Simulation summary

1. α-cristobalite SiO2(101) with 4.9 single silanols per nm², reaction Ga-O-H* + SiMe3(NMe2) → Ga-O-SiMe3* + HNMe2 (next cycle's ligand exchange; following O-H* + GaMe3 → O-GaMe2* + CH4 and then O-GaMe2* + H2O → O-GaMe(OH)* + CH4 and then O-GaMe(OH)* + H2O → O-Ga(OH)2* + CH4; the grafted Ga is bonded to one O and one OH of the surface), 1.63 nm² cell: transition-state theory on r²SCAN+rVV10 (remark: this method missed its lab check on barriers; a higher saddle may lie on the way; the barrier may be largely the molecule's release from another site; the starting surface has a lower form) log10 of the rate constant of crossing the barrier in s⁻¹ (from the adsorbed state, 100 °C) -5.0, log10 of the rate constant of crossing the barrier in s⁻¹ (from the adsorbed state, 200 °C) -1.5, log10 of the rate constant of crossing the barrier in s⁻¹ (from the adsorbed state, 300 °C) 0.8, log10 of the rate constant of crossing the barrier in s⁻¹ (from the adsorbed state, 400 °C) 2.4
2. β-Si3N4(0001) with 6.0 Si-H and 6.0 NH per nm², etch step (*N)2(*NH)SiH + HF(g) + HF(g) → (*N)2SiHF···*NH2 + HF(g) (HF adding across the Si-N back bond (to *NH), with a second HF as the proton's relay), 1.50 nm² cell: transition-state theory on HSE06-D3(BJ)//r²SCAN+rVV10 with a CCSD(T) cluster correction (remark: r2SCAN+rVV10 missed its lab check on barriers; the products lie above the transition state) log10 of the rate constant of crossing the barrier in s⁻¹ (from the adsorbed state, 25 °C) -0.3, log10 of the rate constant of crossing the barrier in s⁻¹ (from the adsorbed state, 250 °C) 4.8, log10 of the rate constant of crossing the barrier in s⁻¹ (from the adsorbed state, 600 °C) 7.5
3. 2×1-reconstructed Si(001), otherwise H-terminated, reaction PHC(CH3)3* → PH2* + CH2C(CH3)2(g) (β-hydride elimination; the group's β H atom goes to the P atom that bore the alkyl) at the two atoms of one dimer (Si-PHC(CH3)3 and Si-H), A = 2.36 nm² per surface cell: transition-state theory on HSE06-D3(BJ)//r²SCAN+rVV10 (remark: not checked against measurements; a lower path may exist; a structure isn't fully relaxed) log10 of the rate constant of crossing the barrier in s⁻¹ (400 °C) -4.6, log10 of the rate constant of crossing the barrier in s⁻¹ (600 °C) -0.2, log10 of the rate constant of crossing the barrier in s⁻¹ (800 °C) 2.6, log10 of the rate constant of crossing the barrier in s⁻¹ (1000 °C) 4.5